magnesium hafnium nitride MgHfN2 (No. 141) | r2SCAN | κL(isotopically pure)/κL(natural) − 1 (r2SCAN, 300 K): 1.7 %